Calculated properties

IrCuPt4 intermetallic in I422, on the lattice of IrCuAl4; DFT-PBEsol; ρλ along the c-axis 7.780 10⁻¹⁶ Ω m²
HfTaB4 in P6/mmm, on the lattice of HfZrB4; DFT-PBEsol; ρλ along the c-axis 9.947 10⁻¹⁶ Ω m²